DFT results

At the DFT-r2SCAN level, Ga1 In9 Mg2 [P4/mmm] shows an electronic density of states at the Fermi level N(E_F) of 0.40 per eV per atom. According to DFT-r2SCAN, Cr1 Fe2 Zn1 [Cmm2] has an electronic density of states at the Fermi level N(E_F) of 0.56 per eV per atom. According to DFT-r2SCAN, Al4 La3 Pt2 [C2/m] has an electronic density of states at the Fermi level N(E_F) of 0.75 per eV per atom. At the DFT-r2SCAN level, Ba1 Pd2 Zn2 [I4/mmm] shows an electronic density of states at the Fermi level N(E_F) of 0.33 per eV per atom. According to DFT-r2SCAN, Al1 Mg7 [I4/mmm] has an electronic density of states at the Fermi level N(E_F) of 0.36 per eV per atom. According to DFT-r2SCAN, Co1 Mo2 Pt1 [Pmmm] has an electronic density of states at the Fermi level N(E_F) of 0.47 per eV per atom. At the DFT-r2SCAN level, PuMn2Si2 [I4/mmm] shows an electronic density of states at the Fermi level N(E_F) of 0.39 per eV per atom. At the DFT-r2SCAN level, Ir4 Sr3 Zn2 [C2/m] shows an electronic density of states at the Fermi level N(E_F) of 0.64 per eV per atom. According to DFT-r2SCAN, Ca3NiPt8 [R-3m] has an electronic density of states at the Fermi level N(E_F) of 0.56 per eV per atom. According to DFT-r2SCAN, Ga6 Pd4 Y1 [P-6m2] has an electronic density of states at the Fermi level N(E_F) of 0.35 per eV per atom. At the DFT-r2SCAN level, Cu3 Pd4 Pt1 [Immm] shows an electronic density of states at the Fermi level N(E_F) of 0.79 per eV per atom. At the DFT-r2SCAN level, Al1 Mo1 V14 [Cmmm] shows an electronic density of states at the Fermi level N(E_F) of 1.01 per eV per atom. According to DFT-r2SCAN, Co3 P1 Pa1 [I4mm] has an electronic density of states at the Fermi level N(E_F) of 0.53 per eV per atom. According to DFT-r2SCAN, B6 C3 Th2 Zr1 [P6/mmm] has an electronic density of states at the Fermi level N(E_F) of 0.26 per eV per atom. According to DFT-r2SCAN, Y3ZnGe3 [C2/m] has an electronic density of states at the Fermi level N(E_F) of 0.43 per eV per atom. At the r²SCAN+rVV10 level, La6CuSe5 [C2/m] shows an electronic density of states at the Fermi level N(E_F) of 0.56 per eV per atom. According to DFT-r2SCAN, Ca3Pt2In3 [P-62m] has an electronic density of states at the Fermi level N(E_F) of 0.63 per eV per atom. According to DFT-r2SCAN, Nb1 Pd1 Pt1 [Cmcm] has an electronic density of states at the Fermi level N(E_F) of 0.47 per eV per atom. At the DFT-r2SCAN level, La2NiAl10 [I4/mmm] shows an electronic density of states at the Fermi level N(E_F) of 0.26 per eV per atom. According to DFT-r2SCAN, Ca2Ni4InGe3 [P-4m2] has an electronic density of states at the Fermi level N(E_F) of 0.57 per eV per atom. At the DFT-r2SCAN level, Al4 Au3 Pu2 Si2 [Cmmm] shows an electronic density of states at the Fermi level N(E_F) of 0.71 per eV per atom. According to DFT-r2SCAN, Cu1 Mg1 Ni2 [I4/mmm] has an electronic density of states at the Fermi level N(E_F) of 0.56 per eV per atom. At the DFT-r2SCAN level, Ag1 Ni2 Se3 [P-3m1] shows an electronic density of states at the Fermi level N(E_F) of 0.092 per eV per atom. According to DFT-r2SCAN, Ni3 Si1 Zn2 [Cmmm] has an electronic density of states at the Fermi level N(E_F) of 0.45 per eV per atom. At the DFT-r2SCAN level, HfAgZn [P-6m2] shows an electronic density of states at the Fermi level N(E_F) of 0.53 per eV per atom. According to DFT-r2SCAN, ScHfAs2 [R-3m] has an electronic density of states at the Fermi level N(E_F) of 0.39 per eV per atom. At the DFT-r2SCAN level, Bi2 N1 Ti4 [I4/mmm] shows an electronic density of states at the Fermi level N(E_F) of 0.53 per eV per atom. According to DFT-r2SCAN, As4 Np3 [I-43d] has an electronic density of states at the Fermi level N(E_F) of 0.70 per eV per atom. At the DFT-r2SCAN level, Mo1 Ni4 Ru1 [Cmcm] shows an electronic density of states at the Fermi level N(E_F) of 0.70 per eV per atom. According to DFT-r2SCAN, Sr2BiO4 [Pbam] has an electronic density of states at the Fermi level N(E_F) of 0.29 per eV per atom. According to DFT-r2SCAN, In1 Ni2 Ti1 [P4/mmm] has an electronic density of states at the Fermi level N(E_F) of 0.50 per eV per atom. According to DFT-r2SCAN, Ni6 Pb1 Y12 [Im-3] has an electronic density of states at the Fermi level N(E_F) of 0.85 per eV per atom.